Simulation summary

| compound | space group | system | functional | remark | result |
|---|---|---|---|---|---|
| BeZnSe2 | P3m1 | -1.5% uniaxial strain along [0001] | PET-MAD-S 1.6 (machine-learned potential) | - | ΔE vs. the undeformed cell 2.007 meV/atom; uniaxial normal stress (compression negative) -2.152 GPa |
| Ga2Sb4N3As3 | Pmm2 | - | DFT-r2SCAN | - | ρ 6.099 g cm⁻³; mean NN distance 2.329 Å; c-axis length 13.79 Å; mean distance between the Sb site and its first-shell neighbors 2.384 Å |
| Cu2InGaO4 | P2/m | - | MS0 | - | atomic volume 12.4 Å^3/atom |
| SrRh2P2 | I4/mmm | - | DFT (LDA) | - | electronic density of states near the Fermi level (within about 0.2 eV) 0.561 states/eV per atom |
| V2TiMoSi4 | Pmm2 | - | DFT-PBEsol | - | lowest optical-branch frequency at the BZ center (negative for an imaginary mode) 123.6 cm^-1 |
| BaSr2NbSn2O9 | P3m1 | - | DFT-PBEsol | without LO-TO splitting | maximum zone-center phonon frequency (no LO-TO splitting) 626 cm^-1 |
| Mg2OS | Pmmn | under 4 GPa pressure | DFT-PBEsol | - | atomic volume 13.3 Å^3/atom |
| NbTa5C6 | P-3m1 | - | PET-OMat-S (machine-learned potential) | - | heat of formation -0.62 eV atom⁻¹ |
| Ta5Mo | Cmmm | - | WC | - | electronic density of states near the Fermi level (within about 0.2 eV) 1.128 states/eV per atom |
| vanadium diboride | R-3m | +1.6% uniaxial strain parallel to [0001] | DFT-r2SCAN | - | lowest optical-branch frequency at the BZ center (negative for an imaginary mode) 274.3 cm^-1 |
| HfZrTiN2 | R3m | - | DFT-HSE06 | - | calculated electronic band gap 0.00 eV |
| Ge5SiN8 | F-43m | +0.75% biaxial strain in the (111) plane | DFT (LDA) | - | calculated electronic band gap 1.80 eV |
| ScTiCu4SiAl | P4/mmm | - | HISS | - | calculated electronic band gap 0.00 eV |
| Ba3Mg3Sb2AsH3 | R3 | - | DFT-PBEsol | - | static k value 15.6 |
| Li12Sb3As | Pm-3m | - | DFT-PBEsol | - | ρ 3.326 g cm⁻³; mean NN distance 2.729 Å; lattice parameter along the a axis 6.394 Å; mean nearest-neighbour (NN) distance of antimony for a coordination number of 8 2.796 Å; mean nearest-neighbour (NN) distance of arsenic for a coordination number of 8 2.689 Å |
| Mg2CuInS4 | I-42m | - | r2SCAN-L | - | atomic volume 21.8 Å^3/atom |
| MoVTe4 | P-6m2 | -4.5% [1-100] uniaxial strain, lateral dimensions fixed | rVV10 | - | magnetic moment 0.16 μB/atom |
| Li2B2STe2Se | C2 | - | DFT-r2SCAN | - | static k value 8.8 |
| NaZr2PTe2 | R-3m | on the lattice of NaZr2AsTe2 | DFT-PBEsol | - | lowest optical-branch frequency at the BZ center (negative for an imaginary mode) 76.15 cm^-1 |
| CdPdNiIn | F-43m | - | SevenNet-l3i5 (machine-learned potential) | - | shear modulus (VRH average) 11.99 GPa; Young's modulus (Voigt–Reuss–Hill average) 34.84 GPa; elastic stiffness constant C11 122.7 GPa; elastic stiffness constant C12 122.3 GPa; elastic stiffness constant C44 39.04 GPa; Hill-averaged Poisson ratio 0.453 |
| HfSnS4 | P3m1 | +4.5% uniaxial strain parallel to [1-100] | HSE06+D3 | - | average lateral strain -0.895 % |
| Zr2VFe3 | R-3m | - | DFT-PBEsol | - | electronic density of states near the Fermi level (within about 0.2 eV) 0.993 states/eV per atom; spin polarization near the Fermi level -25.66 %; shear modulus (VRH average) 58.73 GPa; Young's modulus (Voigt–Reuss–Hill average) 158.7 GPa; elastic stiffness constant C11 303.2 GPa; elastic stiffness constant C12 132.3 GPa |
| RbScSe2 | R-3m | - | SevenNet-l3i5 (machine-learned potential) | - | elastic stiffness constant C44 20.33 GPa; Hill-averaged Poisson ratio 0.266; longitudinal wave velocity of the polycrystalline aggregate 3.893 km/s; vt (polycrystal) 2.200 km/s; Debye temperature (elastic) 240.2 K |
| CsNaHgO2 | I4mm | - | DFT-PBEsol | - | CBM effective mass 0.74 m₀ |
| AlTlSb2 | I-42d | on the lattice of AlTlBi2 | DFT-PBEsol | - | lowest optical-branch frequency at the BZ center (negative for an imaginary mode) 36.00 cm^-1 |
| Li4Se3S | P3m1 | - | PBE0 | - | calculated Eg (direct) 2.035 eV |
| GaAl2P3 | P3m1 | under 1 GPa pressure | DFT-PBEsol | - | lowest optical-branch frequency at the BZ center (negative for an imaginary mode) 78.74 cm^-1; Tr(κL)/3 at 300 K 45.76 W/mK; κL perpendicular to c at 300 K 51.42 W/mK; lattice thermal conductivity κL along c at 300 K 34.42 W/mK; orientation-averaged phonon thermal conductivity at 300 K for isotopically pure material 46.84 W/mK |
| BeCd4S5 | I-4 | at 0.5 GPa | DFT-PBEsol | - | static k value 9.6 |
| LaTi2CoPd | I4mm | - | DFT-PBEsol | - | lowest optical-branch frequency at the BZ center (negative for an imaginary mode) 111.9 cm^-1 |
| CdAgBi | P6_3mc | in the SrAgBi lattice | DFT-r2SCAN | - | lowest optical-branch frequency at the BZ center (negative for an imaginary mode) 15.48 cm^-1 |
| FeAu5 | Cmmm | - | EAM (force field) | - | shear modulus (VRH average) 39.92 GPa; Young's modulus (Voigt–Reuss–Hill average) 111.4 GPa; Hill-averaged Poisson ratio 0.396; longitudinal wave velocity of the polycrystalline aggregate 3.578 km/s; vt (polycrystal) 1.488 km/s; Debye temperature (elastic) 199.0 K |
| Cd3Zn4Se7 | R3m | - | DFT-PBEsol | - | CBM effective mass 0.07 m₀ |